Q: What does r2SCAN+rVV10 give for BaIn₂Te₄ (Cccm)?
A: The stiffness coefficient c44 is 10.9 GPa, the stiffness coefficient c55 is 12.1 GPa and the stiffness coefficient c66 is 17.3 GPa.